First-principles data

[r2SCAN+rVV10 with HSE06 band edges] Ir(100) contact on hexagonal GaN(112̄0) (remark: this method failed a lab check: a barrier's change between two metals on one substrate): Schottky barrier Φn = 1.49 eV, Schottky barrier Φp = 1.71 eV [measured: Ir on GaN: Schottky barrier for electrons 1.12 eV]
[r2SCAN+rVV10 with HSE06 band edges] Co₂FeAl(100) contact on LaSF(001) (remark: this method failed a lab check: a barrier's change between two metals on one substrate): Schottky barrier Φn = -0.0841 eV, Schottky barrier Φp = 2.44 eV
[r2SCAN+rVV10 with HSE06 band edges] YH₂(110) contact on rhombohedral GeTe(112̄0) (remark: this method failed a lab check: a barrier's change between two metals on one substrate): Schottky barrier Φn = 0.327 eV
[r2SCAN+rVV10 with HSE06 band edges] body-centered cubic W(110) contact on InGaZnO₄(112̄0) (remark: this method failed a lab check: a barrier's change between two metals on one substrate): Schottky barrier Φn = -0.168 eV, Schottky barrier Φp = 3.15 eV
[r2SCAN+rVV10 with HSE06 band edges] Fm-3m TaN(100) on P4/nmm BiOCl(001) (remark: this method failed a lab check: a barrier's change between two metals on one substrate): Schottky barrier Φn = -0.500 eV, Schottky barrier Φp = 3.86 eV
[r2SCAN+rVV10 with HSE06 band edges] CuSe₂(001) contact on hexagonal GaN(101̄0), coincidence cell 2 (remark: this method failed a lab check: a barrier's change between two metals on one substrate): Schottky barrier Φn = 1.33 eV, Schottky barrier Φp = 1.87 eV
[r2SCAN+rVV10 with HSE06 band edges] Tm(0001) contact on CaSe(100) (remark: this method failed a lab check: a barrier's change between two metals on one substrate; 4f levels left out): Schottky barrier Φn = 0.191 eV, Schottky barrier Φp = 2.66 eV
[r2SCAN+rVV10 with HSE06 band edges] TiSb₂(110) contact on BAs(110) (remark: this method failed a lab check: a barrier's change between two metals on one substrate): Schottky barrier Φn = 1.50 eV, Schottky barrier Φp = 0.257 eV
[r2SCAN+rVV10 with HSE06 band edges] Pt(111) contact on RbBr(100) (remark: this method failed a lab check: a barrier's change between two metals on one substrate): Schottky barrier Φn = 2.64 eV, Schottky barrier Φp = 2.72 eV
[r2SCAN+rVV10 with HSE06 band edges] TiAl₃(112) contact on hexagonal GaN(112̄0) (remark: this method failed a lab check: a barrier's change between two metals on one substrate): Schottky barrier Φn = 0.870 eV, Schottky barrier Φp = 2.33 eV
[r2SCAN+rVV10 with HSE06 band edges] 1T-TaS₂/monolayer GaSe (remark: this method failed a lab check: a barrier's change between two contacts, against spectra): Schottky barrier Φn = 1.76 eV, Schottky barrier Φp = 1.23 eV
[r2SCAN with HSE06 band edges] V/Si(110) Schottky junction: Schottky barrier Φn = 0.450 eV, Schottky barrier Φp = 0.669 eV [measured: V on Si: Schottky barrier for electrons 0.7 eV (n-type)]
[r2SCAN+rVV10 with HSE06 band edges] Tl(101̄1) contact on CdCl₂(0001) (remark: this method failed a lab check: a barrier's change between two metals on one substrate): Schottky barrier Φn = 0.157 eV, Schottky barrier Φp = 4.70 eV
[r2SCAN+rVV10 with HSE06 band edges] interface between CuPd(110) and LaScO₃(100) (orthorhombic perovskite type): Schottky barrier Φn = 2.91 eV
[r2SCAN+rVV10 with HSE06 band edges] ZrB₂(101̄1) contact on AlSb(110) (remark: this method failed a lab check: a barrier's change between two metals on one substrate): Schottky barrier Φn = 0.785 eV, Schottky barrier Φp = 0.770 eV
[r2SCAN+rVV10 with HSE06 band edges] Cmcm TiSi2(021) on Fm-3m MgO(100) (remark: this method failed a lab check: a barrier's change between two metals on one substrate): Schottky barrier Φn = 3.15 eV, Schottky barrier Φp = 3.54 eV